| compound | symmetry | system | functional | remark | result |
|---|---|---|---|---|---|
| atomic H adsorbed on Si-terminated PtSi(011) (axes b < a < c) precovered with 5.1 CH3 per nm² | - | 1.58 nm² cell | rev-vdW-DF2 | - | net Bader charge on the adsorbate -0.10 e; work function change on adsorption 0.02 eV; highest harmonic wavenumber of the adsorbate 1940 cm-1 |
| the gas-phase ligand exchange BCl3 + Si(CH3)3(N(CH3)2) → BCl2N(CH3)2 + SiCl(CH3)3 | - | - | PBE0-D3(BJ)//ωB97X-D3(BJ) | not checked against measurements | reaction enthalpy at 298 K -124.6 kJ/mol |
| alpha-quartz SiO2 | P3221 | complex of a silicon vacancy and a sulfur-on-oxygen substitution, charge -1, spin 1/2, about C1 symmetry, nucleus: O with 1 Si at 1.58 Å, 2.22 Å from the atom with the most spin | DD-PBE0 on HSE06 geometries | this charge is never the stable one | isotropic ¹⁷O hyperfine coupling a -153 MHz; axial ¹⁷O hyperfine coupling b (A∥ = a + 2b) -47.6 MHz; quadrupole coupling eQVzz/h of ¹⁷O -5.23 MHz; net spin on the atom (in its Voronoi cell) 0.291 electrons |
| clean Si0.5Ge0.5(100)-p(2×2) with buckled dimers | - | surface Si atom (bonded to Si and Ge, and to F and N of the adsorbate; 0.4 Å below the adsorbate-free surface's top heavy atom) beside reacted NF3 (split into FN (on Ge and Si), F (on Si) and F (on Ge)), surface coverage 0.82 nm⁻² | PBEsol ΔSCF on r2SCAN+rVV10 geometries | one random arrangement of the alloy; other products may be lower | core-level Si 2p3/2 binding energy (from the vacuum level of the adsorbate-free surface, calibrated to one measured line) 105.43 eV; core-level Si 2p3/2 binding-energy shift (relative to the substrate's own line) 1.14 eV |
| amorphous Ga2O3 | - | Ga atom (bonded to 4 O; 3.90 Å from the defect) at an O vacancy holding one H (charge +1; as H on metal; the missing O was bonded to 3 Ga; nearest metals Ga at 1.9 Å, Ga at 2.0 Å, Ga at 2.4 Å, Ga at 2.8 Å and Ga at 3.6 Å) | r²SCAN | not checked against measurements; a learned potential made the glass; without the cell's charged background, about 0.2 eV higher per unit of positive charge; with the core hole its sign may differ | initial-state Ga 1s binding-energy shift (relative to its element's mean in the defect-free film) 0.13 eV; initial-state Ga 1s binding-energy shift (relative to the same atom without the defect) 0.09 eV |
| 4H-SiC | P63mc | interstitial Ag, 4H polytype, charge 0, spin 1/2, about Cs symmetry, nucleus: C with 4 Si at 1.88 to 1.90 Å, 2.88 Å from the atom with the most spin, mean of 2 alike | HSE | this charge is never the stable one | isotropic ¹³C hyperfine coupling a 15.7 MHz; axial ¹³C hyperfine coupling b (A∥ = a + 2b) 3.03 MHz; net spin on the atom (in its Voronoi cell) 0.036 electrons; net s spin on the atom (in its PAW sphere) 0.003 electrons; net p spin on the atom (in its PAW sphere) 0.013 electrons |
| m-HfO2 | - | complex of a strontium-on-hafnium substitution and a sulfur-on-oxygen substitution, charge 0, on the O site with 3 Hf at 2.04 to 2.14 Å, atom: O with 2 Hf at 1.99 to 2.02 Å and 1 Sr at 2.48 Å, 2.5 Å from the defect | r²SCAN | - | Bader charge of O (ground state) -1.28 e; change in the Bader charge of O (from the perfect crystal) 0.01 e |
| amorphous gallium zinc oxide with an atomic Ga:Zn ratio of 2:1 | - | O atom (bonded to 2 Ga and 1 Zn; 2.73 Å from the defect) at an O vacancy holding one H (charge +1; as H on metal; the missing O was bonded to 2 Ga and 1 Zn; nearest metals Ga at 2.1 Å, Zn at 2.4 Å, Ga at 2.5 Å, Ga at 2.6 Å and Zn at 3.2 Å) | LAK on r2SCAN geometries | such values missed their lab check; a learned potential made the glass | quadrupole coupling C_Q of ¹⁷O 4.16 MHz |
| hydrogen-terminated Si(110) surface | - | reaction GeH3SiH3(g) + H* → GeH3* + SiH4(g) (exchange with a surface group; the molecule's Ge atom gives one of its own H atoms to the leaving group, and takes the surface's) at a surface Si atom, lateral cell size 1.25 nm² | HSE06-D3(BJ)//r2SCAN+rVV10 with a ωB97M-V cluster correction | not checked against measurements; the saddle covers only part of the step | activation barrier (from the adsorbed state) 1.54 eV; transition-state energy (relative to the separated reactants) 1.23 eV; reverse barrier (from the adsorbed products) 1.74 eV; overall barrier (largest rise from any state to a later one, desorption included) 1.54 eV |
| the reaction Ir(EtCp)(CO)2* → Ir(cyclo[C(CHCH3)CHCHCHCH])(CO)2* + H* on Ir(111) | - | - | rev-vdW-DF2 | this method missed its lab check; an adsorbate's ring lies on the surface, and has nearly left its metal | activation barrier from the adsorbed reactant 0.57 eV |
| a free-standing (110) film of 6 cation layers cut from rutile (P42/mnm) TiO2 | - | 2×1 cell, bare, doped with 2 Nd for Ti and 1 O vacancy per 38 Å² cell, dopants in the outermost cation layer | PBEsol on r2SCAN+rVV10 geometries | not checked against measurements | solution energy (taking up hexagonal Nd2O3 and giving off rutile TiO2) 0.266 eV per Nd; change on doping in the vacuum-level step (face near the dopants minus far face) 0.06 eV |
| HfSiO4 | I41/amd | complex of a phosphorus-on-silicon substitution and a lanthanum-on-hafnium substitution, charge -1, spin 1/2, about C1 symmetry, nucleus: La with 8 O at 2.31 to 2.49 Å, part of the defect, 3.84 Å from the atom with the most spin | HSE | this charge is never the stable one; the isotropic part lacks core polarization | isotropic ¹³⁹La hyperfine coupling a 3.40 MHz; axial ¹³⁹La hyperfine coupling b (A∥ = a + 2b) 0.40 MHz |
| S-substituted tetragonal Hf0.5Zr0.5O2 (P42/nmc) with S on 1.56% of the anion sites | - | fully relaxed Hf16Zr16O63S supercell, one special quasi-random structure | HSE | the same calculation in r2SCAN+rVV10 missed its lab check; the tetragonal cell is distorted, and is tetragonal only on average; linear only in small fields; functionals disagree widely | mean static permittivity (at fixed strain) 30.1; lowest principal static permittivity (at fixed strain) 17.3; middle principal static permittivity (at fixed strain) 31.8; highest principal static permittivity (at fixed strain) 41.3 |
| amorphous indium gallium oxide with an atomic In:Ga ratio of 2:1 | - | O atom (bonded to 3 In and 1 Ga at 2.09 to 2.27 Å), no defects, quench #5 | r²SCAN | such values missed their lab check; a learned potential made the glass | quadrupole coupling C_Q of ¹⁷O 2.53 MHz; field-gradient asymmetry η 0.52 |
| reaction ScBr3* + Al* → ScBr2* + AlBr* on Al/Sc-terminated Al3Sc(111) precovered with 16.4 Al per nm² | - | lateral cell area: 1.16 nm² | r2SCAN+rVV10//rev-vdW-DF2 | the same calculation in rev-vdW-DF2 missed its lab check on clean surfaces' barriers; the surface itself rearranges; the layer rearranges into a lower form than its reference | energy of the transition state less that on the clean surface, both relative to the gas 0.76 eV |
| bulk diffusion of Mg in Cu | - | - | r²SCAN | this method missed its lab check | migration barrier of the pair of substitutional Mg and a vacancy on Cu sites 0.77 eV |
| zinc-blende ZnS | F-43m | complex of a zinc vacancy and a sulfur vacancy, charge -2, atom: Zn with 3 S at 2.44 to 2.47 Å and 2 Zn at 2.82 Å, 1.8 Å from the defect | r²SCAN | - | Bader charge of Zn (ground state) 0.66 e; change in the Bader charge of Zn (from the perfect crystal) -0.28 e |
| bare (001) surface of C54-TiSi2 | - | Cl atom (in Cl3W; bonded to W) of reacted WCl6 (split into Cl3W (on Si and Ti) and 3 × Cl (on Ti)), surface coverage 0.64 nm⁻² | r2SCAN ΔSCF on r2SCAN+rVV10 geometries | its lab check passed, but had no case like this; the thin slab distorts; the surface is metastable, as it has a lower form; other products may be lower; a charge-transfer final state, so the main line may lie higher | core-level Cl 2p3/2 binding energy (from the Fermi level, calibrated to one measured line) 197.75 eV |
| ordered Hf0.5Zr0.5O2 | Pc | complex of a zirconium vacancy and a tungsten-on-hafnium substitution, polar orthorhombic phase, Hf and Zr in alternate (001) planes, charge -1, spin 1/2, about C1 symmetry, nucleus: Zr with 7 O at 2.04 to 2.31 Å, 3.22 Å from the atom with the most spin | PBEsol on HSE06 geometries | this charge is never the stable one; the isotropic part is numerically unsure by about 3 MHz; the isotropic part lacks core polarization | isotropic ⁹¹Zr hyperfine coupling a 2.35 MHz |
| thermal ALD of rhodium on Rh(211) with RhCp(CO)2 as the precursor and O2 as the co-reactant | - | doses: 10 Pa for 2 s then 100 Pa for 10 s, with 5 s purges | a mean-field microkinetic model on optB88-vdW//rev-vdW-DF2 (worse than guessing on published processes) | this model missed its lab check; every site acts as a step edge in the model; the precursor already loosens a ligand as it lands; the model has no sink for the precursor's carbon, so any that stays limits growth; crowding rests on a rough rule; saturation is unsure, as dense layers rebuild the surface; self-limited growth | net Rh growth per cycle (200 °C) 2.4 atoms/nm²; net Rh growth per cycle (300 °C) 5.1 atoms/nm²; net Rh growth per cycle (400 °C) 4.5 atoms/nm² |
| one Br atom on free-standing graphene with a V_6 pore whose 6 edge carbons are each capped by one H | - | - | RPBE-D3(0) on r2SCAN+rVV10 geometries | r2SCAN+rVV10 missed the one such barrier measured; partly strain, at r2SCAN+rVV10's lattice constant | energy relative to the free atom (at the transition state for passing through) 0.88 eV; energy relative to ½ Br2 (at the transition state for passing through) 2.00 eV; energy relative to an adatom on the pristine sheet (at the transition state for passing through) 1.68 eV |
| amorphous oxide with a metal composition of In:Ga:Zn = 2:1:3 | - | In atom (bonded to 6 O; 2.60 Å from the defect) at interstitial H (charge -1; as a hydroxyl; nearest metals Zn at 2.4 Å, Ga at 2.4 Å, In at 2.6 Å, In at 2.8 Å and Zn at 3.0 Å) | r²SCAN | such values missed their lab check, which had only other elements; a learned potential made the glass; metals trap two of the electrons, and in HSE06 such forms are almost never as stable as charge +1 | quadrupole coupling C_Q of ¹¹⁵In -168 MHz; field-gradient asymmetry η 0.84 |
| a-Al2O3 on a-InGaZnO4 | - | Al atom (bonded to 4 O at 1.71 to 1.78 Å; 4.9 Å from the defect's centre; 0.9 Å into the amorphous Al2O3 from the interface) at an O vacancy with added H (charge +3; 2.1 Å into the amorphous InGaZnO4 from the interface) in a stack | HSE | one small model of the interface; includes a wider rearrangement of the stack; an unsure alignment; atoms move off their sites; the passivant doesn't stay bonded at the defect | intrinsic-atomic-orbital (IAO) charge of Al (ground state) 1.32 e |
| Re/α-Al2O3(0001) (single adatom, clean surface) | - | - | transition-state theory on r2SCAN+rVV10 | this method missed its lab check on barriers | rate per path of hopping in the easiest direction (25 °C) 1.4e+08 s⁻¹; rate per path of hopping in the easiest direction (100 °C) 8.9e+08 s⁻¹; rate per path of hopping in the easiest direction (250 °C) 7.5e+09 s⁻¹; rate per path of hopping in the easiest direction (400 °C) 2.5e+10 s⁻¹ |